{"compound": "rhombohedral double perovskite Ba2BiSbO6", "system": "(0001) slab", "method": "r2SCAN+rVV10", "surface energy γ [J/m2]": 0.97}
{"compound": "Y2Pd4Zn3", "space_group": "Cmce", "system": "(021) slab", "method": "r2SCAN", "surface energy γ [J/m2]": 1.27}
{"compound": "OsGe32Si31", "space_group": "P-43m", "system": "(111) surface", "method": "r2SCAN", "remark": "may be polar", "surface energy γ [J/m2]": 1.39}
{"compound": "La2Pd3Au4", "space_group": "Fmmm", "system": "(100) slab", "method": "r2SCAN", "surface energy γ [J/m2]": 1.06}
{"compound": "Lu2ZrO5", "space_group": "C2/c", "system": "(31-4) slab", "method": "r2SCAN", "surface energy γ [J/m2]": 1.39}
{"compound": "W2B3", "space_group": "Imm2", "system": "(112) slab", "method": "r2SCAN", "surface energy γ [J/m2]": 2.44}
{"compound": "lithium zinc germanate", "space_group": "Pc", "system": "(010) slab", "method": "r2SCAN", "surface energy γ [J/m2]": 0.90}
{"compound": "ThTi7O16", "space_group": "P1", "system": "(111) surface", "method": "r2SCAN", "surface energy γ [J/m2]": 0.99}